{"compound": "InAu2Zr3", "space_group": "P4/mmm, no. 123", "method": "LDA", "volume [Å³ per atom]": 19.3}
{"compound": "Sc2SbSe", "space_group": "R-3m, no. 166", "method": "AM05+U", "volume [Å³ per atom]": 22.0}
{"compound": "ScZr4NbSi4", "space_group": "P4/m", "method": "PBEsol", "volume [Å³ per atom]": 17.8}
{"compound": "ordered Sn0.75Si0.25O2", "space_group": "C2, no. 5", "method": "PBEsol", "volume [Å³ per atom]": 21.2}
{"compound": "BiBa2Rb2Sb", "space_group": "P-4m2, no. 115", "method": "PBE0", "volume [Å³ per atom]": 50.4}
{"compound": "Fe5Ni", "space_group": "P4/mmm", "system": "+3% uniaxial strain along [001]", "method": "HISS", "remark": "not the ground state; doubtful: the cell isn't fully relaxed", "volume [Å³ per atom]": 12.5}
{"compound": "CdBeSe2", "space_group": "Pmn21, no. 31", "method": "PET-MAD-S 1.6 (machine-learned potential)", "volume [Å³ per atom]": 22.2}
{"compound": "TiTa3C2", "space_group": "Pm, no. 6", "method": "PBEsol", "volume [Å³ per atom]": 13.4}